* Al₇BN₈ in Cm, no. 8, Arᵢ center, ordered alloy: HSE06 (remark: the guest may have taken a host atom's site) shortest Ar–Al separation, defect charge +3 2.39 angstrom, shortest Ar–Al separation, defect charge +2 2.44 angstrom